DFT results

NaPdO6I (space group P312, trigonal), (11-20) facet, 10.3 Å film
functional: r²SCAN
ionization potential (IP): 6.7 eV